Calculated properties

crystal & space group & case & theory & result \\
\hline
tetragonal CoAuSn₄ & P4/mmm, #123 & - & vdW-DF3-opt1 & calculated band-gap energy 0.00 eV \\
orthorhombic Al₂GaPAs₂ & Imm2, #44 & (010) slab, thickness t = 11.9 Å & PBEsol & calculated lowest direct bandgap 1.498 eV \\